Calculated properties

According to GAM, SrBaOTe (space group #129) (1/1 SL) has a hole mass (harmonic mean over directions) of 0.555 m_e. According to DFT (r2SCAN), ZnMnSr2O2SeS (space group #156) (1/1 SL) has a hole mass (harmonic mean over directions) of 0.840 m_e, a largest spin moment on one atom of 4.365 μB and a median energy of the optical transitions of 6.845 eV. At the r²SCAN-L level, Li2RbTlTeSe (space group #6) (2/2 SL) (remark: doubtful) shows a hole mass (harmonic mean over directions) of 0.643 m_e. At the hybrid DFT (HSE06) level, Mg2SrAs2 (space group #139) shows a hole mass (harmonic mean over directions) of 0.401 m_e. At the AM05 level, AlInCu2S2TeSe (space group #1) (1/1 SL) shows a hole mass (harmonic mean over directions) of 0.349 m_e. At the DFT (PBEsol) level, rutile SnO2 (space group P42/mnm) shows a hole mass (harmonic mean over directions) of 1.390 m_e. According to DFT (r2SCAN), PbSnTh2S6 (space group #6) (1/1 SL) has a hole mass (harmonic mean over directions) of 0.640 m_e. At the WC level, Ta2LiNaO6 (space group #146) (2/2 SL) (remark: doubtful) shows a hole mass (harmonic mean over directions) of 5.138 m_e. According to DFT (r2SCAN), Bi2Pt2Rb3CsSb2 (space group #8) (2/2 SL) (remark: doubtful) has a hole mass (harmonic mean over directions) of 0.344 m_e. At the hybrid DFT (HSE06) level, CaSrNa2Sb2 (space group #115) (4/4 SL) shows a hole mass (harmonic mean over directions) of 3.238 m_e. At the DFT (r2SCAN) level, SrBaCs2Sb2 (space group #49) (1/1 SL) shows a hole mass (harmonic mean over directions) of 1.147 m_e. At the DFT (PBEsol) level, potassium gold(III) chloride (space group #15) shows a hole mass (harmonic mean over directions) of 2.298 m_e. According to DFT (PBEsol), AgKRbP (space group #40) (remark: doubtful: two programs disagree under PBEsol) has a hole mass (harmonic mean over directions) of 2.078 m_e. According to DFT (PBEsol), GaAlBeTe4 (space group #1) (2/2 SL) has a hole mass (harmonic mean over directions) of 0.250 m_e. According to DFT (PBEsol), V2LuLaO8 (space group #119) (1/1 SL) (remark: doubtful) has a hole mass (harmonic mean over directions) of 1.575 m_e. According to TASK, SnPbO2 (space group Pm) (1 + 1 superlattice) has a hole mass (harmonic mean over directions) of 1.107 m_e. According to DFT (PBEsol), AlIrFeTi (space group #216) (remark: doubtful: the gap is so narrow that the bands may be inverted) has a hole mass (harmonic mean over directions) of 0.221 m_e. At the DFT (r2SCAN) level, NaCdInS3 (space group Cm) (remark: doubtful) shows a hole mass (harmonic mean over directions) of 1.489 m_e. According to DFT (PBEsol), BeMgCa2Sb2H2 (space group #156) (1/1 SL) has a hole mass (harmonic mean over directions) of 0.434 m_e, a shear modulus (Hill average) of 26.69 GPa, a Young's modulus (Hill average) of 66.77 GPa, an elastic constant C11 of 97.46 GPa, an elastic constant C12 of 37.98 GPa and an elastic constant C13 of 25.48 GPa. According to DFT (r2SCAN), CsKNbVN4 (space group F-43m) (1 + 1 superlattice) (remark: doubtful) has a hole mass (harmonic mean over directions) of 0.399 m_e. At the SOGGA level, Ca2CdZnS4 (space group Pmm2) shows a hole mass (harmonic mean over directions) of 1.462 m_e. According to DFT (r2SCAN), tin(IV) sulfide (space group #122) has a hole mass (harmonic mean over directions) of 0.697 m_e. According to DFT (r2SCAN), SnIrSe (space group #14) has a hole mass (harmonic mean over directions) of 0.345 m_e. According to MS0, ScHBr2 (space group P63/mmc) has a hole mass (harmonic mean over directions) of 1.570 m_e.